Computed values

At the RPBE level, in-plane Sn diffusion at the Ir(111)/TiN(111) coincidence interface (Ti-terminated TiN) (near-coincidence 16:13 cell, rotated through 13.9°, TiN layer under 0.8% and 0.8% in-plane strain) (remark: the same calculation in r2SCAN missed its lab check; an idealized interface; metastable, as the host can rebuild around the defect) shows an energy of the Sn–vacancy pair on the Ir lattice sites above the Sn ground-state configuration there of 0.85 eV.